Computed values

DFT (PBEsol) predicts that interstitial H at the (10-12) twin boundary in TaN with the WC structure (one impurity atom per 0.69 nm²) (remark: not checked against measurements) has an interstitial segregation energy from bulk TaN at the lowest-energy segregation site (negative if exothermic) of -1.33 eV.
r²SCAN on HSE06 geometries gives the vacancy-S pair (VO–SO) in alpha-quartz silica (space group P3$_{2}$21, No. 154) (charge +1, spin 1/2, about C1 symmetry, nucleus: S with 2 Si at 2.10 Å, part of the defect, 2.1 Å from the atom with the most spin) (remark: this charge is never the stable one; the isotropic part lacks core polarization) a ³³S hfcc a$_{iso}$ of 67.4 MHz and a uniaxial hyperfine constant (A∥ − a)/2 of sulfur-33 of 10.4 MHz.
HSE06 on r²SCAN geometries predicts that In-doped MgZnO$_{2}$ (Pmc2₁), 6.25% In_Mg, 1.3×10²¹ cm⁻³ (ordered alloy, periodically repeated neutral dopants, lattice constants fixed at the undoped r2SCAN values, no SOC) (remark: this method missed its lab check; the Fermi level is uncertain) has a Fermi level relative to the valence band maximum of 4.449 eV and a shift of the absorption edge to higher energy of 0.620 eV.
harmonic transition-state theory on RPBE//rev-vdW-DF2 predicts that the surface reaction CH$_{3}$CHCH$_{2}$* → CH$_{2}$CHCH$_{2}$* + H* over IrSi(011), Si-terminated, axes b < a < c, with a preadsorbed Cl density of 5.1 per nm² (cell cross-section 1.57 nm^2) (remark: the layer rearranges into a higher form than its reference, and a lower one may exist; any barrier to entering the layer is left out) has a decadic logarithm of the reactive sticking coefficient at 300 °C in the absence of blocking by the layer of -16.4.
DLPNO-CCSD(T)/CBS//B3LYP-D4 plus ωB97M-V/SMD solvation predicts that the breaking of the Si-N bond in a cluster model of SiCN, SiF$_{3}$-N(CH$_{3}$)$_{2}$, on reaction with HF in the aqueous phase (plus 3 explicit H2O, etchant conc. 1 M, proceeding associatively) (remark: this method missed its lab check; the change with temperature is unreliable; rough, as its top isn't a saddle; ωB97M-V's Si-N barriers are far below those from measured etch rates) has a log₁₀(k$_{TST}$/s⁻¹) per bond (80 °C, [etchant] = 1 M) of 3.3.
optB88-vdW//rev-vdW-DF2 gives SiHCl$_{2}$ adsorbed on the mixed cobalt/silicon-terminated (100) face of CoSi already covered with 3.4 CO species per square nanometer (cell cross-section 1.17 nm^2) (remark: the same calculation in rev-vdW-DF2 missed its lab check on clean surfaces) a ΔE$_{f}$ (vs. HCl(g), SiH$_{4}$(g), H$_{2}$(g)) of -2.96 eV and a change in adsorption energy relative to the clean surface (positive = weaker binding) of 0.03 eV.
PW6B95-D3(BJ)//ωB97X-D3(BJ) gives the gas-phase protolysis BBr3 + CH3SH → BBr2SCH3 + HBr a heat of reaction ΔH at 298 K of -21.5 kJ/mol.
rev-vdW-DF2 gives the reaction N2H4* → 2 NH2* on Ru(0001) precovered with 3.1 Me-amd per nm² (1.59 nm² cell, Me-amd: N,N'-dimethylacetamidinate) a N–N separation in the transition state of the bond undergoing scission of 1.86 Å, a rigid-slab imaginary frequency at the first-order saddle point, given as a positive number of 425 cm^-1, a net Bader charge on the adsorbate in the activated complex of -0.12 e and a ZPE difference between transition state and initial state of -0.11 eV.